the study of adsorption in HSE06 (starting from r2SCAN's structures) gives the (010) facet of hübnerite (MnWO4) (slab: large) an adsorption energy of OH by HSE06 of 1.07 eV.